Crystal; Symmetry; Method; Remark; Result
rock-salt CrN; Fm-3m; WC; not the ground state; magnetic moment 1.0 μB per atom
AlHgO2; R-3m; GGA-PBE; -; calculated band gap 0.0 eV